Calculated properties

r2SCAN + Landauer transport predicts that the Σ33 (441)[1-10] symmetric tilt grain boundary in fcc Ir (remark: this method missed its lab check; may include another fault beside the boundary) has a specific resistance (resistance × area) of 0.647 fΩ m², a mean probability of electron backscattering at the interface of 56.4 % and a Landauer G/A of 0.8716 ×10¹⁵ S/m².